First-principles data

orthorhombic Mo1 Si6 W2 (C222, no. 21), neutral W-site vacancy, 36-atom cell, from the pure elements / revPBE (remark: doubtful: it includes the strain energy of another functional's geometry) / E_f 2.14 eV
orthorhombic Bi2 In1 Tl1 (Pmma, no. 51), (100) face, 4.8 Å film / DFT-PBEsol / mean NN distance 3.229 Å / film thickness t from the outermost nuclear positions 2.959 Å / minimum interatomic distance 3.010 Å